First-principles data

r²SCAN + Boltzmann transport run on Ru-terminated CsCl-type RuAl(111) with a flat, clean surface, primitive surface cell (remark: this method missed its lab check on pure metals; a lower electronic state was found but not used) finished: fraction of drift momentum lost in surface scattering, 1 - p (0 if specular) = 0.807, thickness-normalized surface resistivity contribution, Δρ·t per surface, thick film = 9.39 μΩ cm nm, diffuse scattering fraction 1 - p before relaxation (0 for specular scattering) = 0.796, Δρ·d per surface, thick-film limit, p = 0 = 11.62 μΩ cm nm
r²SCAN run on amorphous ternary oxide containing indium and zinc in a mole ratio of 1 to 2, O atom (bonded to 2 In and 2 Zn; 3.70 Å from the defect) at an O vacancy (charge +2; the missing O was bonded to 1 In and 3 Zn; nearest metals In at 2.3 Å, Zn at 2.4 Å, Zn at 2.5 Å, Zn at 2.7 Å and Zn at 3.3 Å) (remark: such values missed their lab check; a learned potential made the glass) finished: ¹⁷O NMR quadrupolar coupling parameter C_Q = 2.69 MHz, EFG tensor asymmetry = 0.55
r²SCAN run on amorphous ternary oxide containing gallium and zinc in a mole ratio of 1 to 1, O atom (bonded to 2 Ga and 1 Zn; 2.62 Å from the defect) at an O vacancy holding one H (charge -1; as H on metal; the missing O was bonded to 2 Ga and 2 Zn; nearest metals Zn at 1.9 Å, Ga at 2.1 Å, Ga at 2.1 Å, Zn at 2.2 Å and Zn at 3.2 Å) (remark: such values missed their lab check; a learned potential made the glass; metals trap two of the electrons, and in HSE06 such forms are almost never as stable as charge +1) finished: ¹⁷O NMR quadrupolar coupling parameter C_Q = 5.89 MHz, EFG tensor asymmetry = 0.82
r²SCAN run on non-crystalline In–Ga–Zn oxide with [In]:[Ga]:[Zn] = 5:1:3, Ga atom (bonded to 4 O; 3.13 Å from the defect) at an O vacancy (charge +2; the missing O was bonded to 2 In and 2 Zn; nearest metals Zn at 2.3 Å, In at 2.6 Å, Zn at 2.8 Å, In at 2.8 Å and Ga at 3.1 Å) (remark: such values missed their lab check; a learned potential made the glass; includes a lasting rearrangement of the glass) finished: ⁷¹Ga quadrupole coupling constant (C_Q) = 10.3 MHz, EFG tensor asymmetry = 0.21
GGA-PBEsol run on calcium cobalt silicide (CaCo₂Si₂) (I4/mmm), r²SCAN geometry finished: G/A (ballistic) across (001) = 0.560 ×10¹⁵ S/m², G/A (ballistic) across (100) = 0.463 ×10¹⁵ S/m², G/A (ballistic) across (110) = 0.461 ×10¹⁵ S/m², G/A (ballistic) across (101) = 0.485 ×10¹⁵ S/m², G/A (ballistic) across (111) = 0.467 ×10¹⁵ S/m²
r²SCAN+rVV10 run on Gd,Si-codoped polar orthorhombic (Pca2_1) ZrO₂ with Gd on 12.5% and Si on 6.25% of the cation sites and compensating vacancies on 3.12% of the O sites, no applied stress, random alloy modelled by one Zr₂₆Gd₄Si₂O₆₂ SQS, single-domain, axis convention: 1 the longest axis, 3 parallel to P on the fluorite-referenced branch (remark: not checked against measurements; the polar phase is strongly distorted) finished: piezoelectric charge coefficient (d31) = 8.6 pm/V, piezoelectric charge coefficient (d32) = -3.3 pm/V, piezoelectric charge coefficient (d15) = 3.1 pm/V, piezoelectric charge coefficient (d24) = 15.8 pm/V
r²SCAN ΔSCF on r²SCAN+rVV10 geometries run on hydroxylated wurtzite ZnO(0001) (5.6 bridging OH/nm²), surface Zn atom (bonded to 4 O; 1.2 Å below the adsorbate-free surface's top heavy atom; one of 2 alike) beside the adsorbed product of the step OH* + aniline → NHPh* + H2O, adsorbate coverage of 0.92 per nm² (remark: the slab has an unscreened polarization field; the slab's own field lowers the top's lines by roughly 0.2 eV against the substrate's; its calibration, in a metal, may not carry over; the product may have lower forms) finished: EB(Zn 2p3/2) (adsorbate-free surface E_vac = 0, calibrated to one experimental line) = 1024.37 eV
HSE06 on r²SCAN geometries run on added aluminum atom in borosilicate glass with B:Si = 4:15, +2 charge state, Fermi level at the middle of the gap, averaged over supercells using the most stable site in each (remark: not checked against measurements; the glass is a bond-switching model) finished: solution energy referenced to the isolated Al atom = -0.58 eV
harmonic transition-state theory on r²SCAN+rVV10//rev-vdW-DF2 run on the reaction Ru(cyclo[C(CH2CH2)CHCHCHCHCH])(CH2CHCHCH2)* → Ru(CH2CHCHCH2)* + cyclo[C(CH2CH2)CHCHCHCHCH]* on Ru(10-15) (remark: the same calculation in rev-vdW-DF2 missed its lab check on barriers; the barrier may be too low, as DFT didn't follow the whole path) finished: common logarithm of the rate constant of the back reaction in s⁻¹ per site, at 300 °C and unit coverages = 6.1
PBEsol on r²SCAN geometries run on tantalum silicide (TaSi₂) (P6₂22), Sc substituting for Ta at the (0001) stacking fault, 1/6[21̄1̄0] translation across the fault plane (remark: not checked against measurements) finished: ΔE_seg (site adjacent to the fault plane, nearest position, negative = segregation favored) = 0.171 eV, segregation energy at the lowest-energy site near the fault (negative = bound) = 0.110 eV
r²SCAN+rVV10 run on amorphous SiO2 with 4.1 OH per nm², band of the symmetric C-H stretch of CH2 bonded to C and Si (mixed with the symmetric C-H stretch of CH2 bonded to two C; one mode per cell) at the reacting site after the step O-H* + Si(nPr)Cl3 → O-Si(nPr)Cl2* + HCl, 1.5 nm² cell (remark: not checked against measurements; one small patch, and a learned potential made the glass; the product may have lower forms) finished: IR intensity per cell with the field normal to the surface = 0.6 km/mol
rev-vdW-DF2 run on adsorbed cyclo-C(CC)CCH(O)CHCHCH on the (111) surface of molybdenum finished: adsorbate net charge from Bader charge analysis = -2.76 e, change in work function due to adsorption of one adsorbate per 1.2 nm² = -0.06 eV, highest harmonic wavenumber of the adsorbate = 3099 cm^-1
scalar-relativistic MP2 run on two-atom system of uncharged Sc and I in free space, lowest state found, impact parameter b = 0, vs. Ecm (remark: not checked against measurements) finished: distance of closest approach r0 at E = 1000 eV = 0.611 Å
r²SCAN on r²SCAN+rVV10 geometries run on free-standing ZrO₂ slab (parent phase: polar orthorhombic Pca21, orientation: (111), cation layers: 5), polarization along c, H₂O adsorbed on both sides, 2 per side per 46 Å² surface cell (remark: not checked against measurements; includes the effect of the field from its faces' net charge; it may have no barrier to the lower form; only metastable) finished: surface excess energy per unit area relative to the parent crystal and gaseous H₂O at 0 K, averaged over both sides = 0.418 J/m2, relative energy (references: bulk monoclinic P21/c and free H₂O, 0 K) = 169.4 meV per cation
PBE0-D3(BJ)//ωB97X-D3(BJ) run on dissociative electron capture by gaseous FeBr₂(CO)₄ to give FeBr(CO)₄ + Br⁻ (remark: not checked against measurements) finished: thermodynamic energy threshold E_thr at 0 K = -1.27 eV
CCSD(T)//ωB97X-D3(BJ) run on gas-phase dissociative electron attachment e⁻ + GaH2(NEtMe) → GaH(NEtMe) + H⁻ (remark: not checked against measurements) finished: thermodynamic energy threshold E_thr at 0 K = 2.79 eV